WC predicts that CaIn₂Bi [#123] has a N(E) within ~0.2 eV of EF of 0.444 states/eV per atom. GGA-PBEsol predicts that Bi₂LaAlO₆ [#123] has a N(E) within ~0.2 eV of EF of 0.093 states/eV per atom. GGA-PBEsol gives Cu3Au-type VPt₃ a N(E) within ~0.2 eV of EF of 1.071 states/eV per atom, a DOS spin polarization near EF of 73.95 % and a maximum spin magnetic moment on a single atom of 1.390 μB. In the lab, VPt3 (phase not stated) shows an ordered moment of 1 μB (for V, 1.7 K, atomically ordered). BEEF-vdW predicts that hcp Ru [#194] (+2.25% [1-100]/[0001] shear strain) has a N(E) within ~0.2 eV of EF of 0.886 states/eV per atom, a Fermi-surface average of vF of 6.048 10⁵ m/s, an E(ε) − E(0) of 3.984 meV atom⁻¹ and a stress in shear of 4.060 GPa. MS1 predicts that AlTa3 [Immm] has a N(E) within ~0.2 eV of EF of 0.863 states/eV per atom and a Fermi-surface average of vF of 3.485 10⁵ m/s. HISS gives CoIn₆ [#123] (uniaxially strained by -1% along [100]) a N(E) within ~0.2 eV of EF of 0.451 states/eV per atom, an E(ε) − E(0) of 0.510 meV atom⁻¹ and a uniaxial stress (tension positive) of -0.698 GPa. r²SCAN+rVV10 gives W₂ReSSe₅ [#8] a N(E) within ~0.2 eV of EF of 0.431 states/eV per atom. r2SCAN meta-GGA predicts that Nb3Al [P4/mmm] (+1.5% shear strain between [110] and [001]) has a N(E) within ~0.2 eV of EF of 0.634 states/eV per atom, an E(ε) − E(0) of 0.597 meV atom⁻¹ and a stress in shear of 0.742 GPa. HSE06 hybrid DFT gives WNi₇ [#187] (remark: doubtful: the average over energy may be far from the value at the Fermi level itself, and can even change the other way) a N(E) within ~0.2 eV of EF of 0.445 states/eV per atom. GGA-PBEsol gives ordered W₀.₅Mo₀.₅ [#35] (biaxially strained by +3% in the (001) plane) a N(E) within ~0.2 eV of EF of 0.567 states/eV per atom, an E(ε) − E(0) of 38.21 meV atom⁻¹ and a mean in-plane normal stress in the tension-positive convention of 12.85 GPa. GGA-PBEsol predicts that Ti₃Ni₂Ga₃ [#189] (using the Ti₃Ru₂Ga₃ cell parameters) has a N(E) within ~0.2 eV of EF of 0.913 states/eV per atom. DFT-LDA gives CoPt₇ [#225] (biaxially strained by +2% in the (001) plane) (remark: doubtful) a N(E) within ~0.2 eV of EF of 1.478 states/eV per atom. LAK gives LaRu3Ni2 [P6/mmm] a N(E) within ~0.2 eV of EF of 1.107 states/eV per atom. WC gives TaFe₂ [#227] a N(E) within ~0.2 eV of EF of 1.232 states/eV per atom, a DOS spin polarization near EF of -33.25 % and a maximum spin magnetic moment on a single atom of 1.536 μB. r2SCAN meta-GGA gives Pt3Ni3Cd2 [Pmmm] (spins ferromagnetic) a N(E) within ~0.2 eV of EF of 0.658 states/eV per atom, a DOS spin polarization near EF of -47.54 % and a maximum spin magnetic moment on a single atom of 0.764 μB. GGA-PBEsol gives Ir₂Co₅ [#166] (+2.25% (0001) biaxial strain, out-of-plane dimension fixed) a N(E) within ~0.2 eV of EF of 1.374 states/eV per atom, a DOS spin polarization near EF of -32.45 %, a maximum spin magnetic moment on a single atom of 1.761 μB and a mean in-plane normal stress in the tension-positive convention of 13.37 GPa. r2SCAN meta-GGA gives Ga2AlBP3Sb [P3m1] (-0.75% biaxial strain in the (0001) plane) a N(E) within ~0.2 eV of EF of 0.138 states/eV per atom, an E(ε) − E(0) of 1.113 meV atom⁻¹ and a mean in-plane normal stress in the tension-positive convention of -1.205 GPa. DFT-LDA gives Ni₂Cu₂Sn₃ [#38] a N(E) within ~0.2 eV of EF of 0.456 states/eV per atom. GGA-PBEsol predicts that YLu2Cu3 [P4/mmm] has a N(E) within ~0.2 eV of EF of 0.502 states/eV per atom. AM05 gives La₂Pt₂Pd₂P₃ [#119] a N(E) within ~0.2 eV of EF of 0.239 states/eV per atom. LDA+SOC gives ZrNbC₂ [#123] (using the TiNbC₂ cell parameters) a N(E) within ~0.2 eV of EF of 0.289 states/eV per atom and a Fermi-surface average of vF of 7.010 10⁵ m/s. r²SCAN+rVV10 predicts that TiSe₂ [#186] (-3% (0001) biaxial strain, out-of-plane dimension fixed) has a N(E) within ~0.2 eV of EF of 0.284 states/eV per atom. DFT-LDA predicts that InSnSb [I4mm] (on the lattice of InSnBi) has a N(E) within ~0.2 eV of EF of 0.551 states/eV per atom. GGA-PBEsol predicts that MgRuCuZn [Pmmm] (+1.2% biaxial strain in the (001) plane) has a N(E) within ~0.2 eV of EF of 0.453 states/eV per atom, a Fermi-surface average of vF of 4.145 10⁵ m/s, an E(ε) − E(0) of 2.758 meV atom⁻¹ and a mean in-plane normal stress in the tension-positive convention of 2.902 GPa.